Calculated properties

Q: What does an estimate of Eu²⁺'s light (r2SCAN+U ΔSCF and a learned potential's force constants, scaled to measurement) give for SrBeF4 (space group P21/c)?
A: The estimated energy of the Eu(II) 5d → 4f emission transition is 3.17 eV.

Q: What does an estimate of Eu²⁺'s light (r2SCAN+U ΔSCF and a learned potential's force constants, scaled to measurement) give for rocksalt potassium bromide (space group Fm-3m, No. 225)?
A: The estimated energy of the Eu(II) 5d → 4f emission transition is 2.92 eV.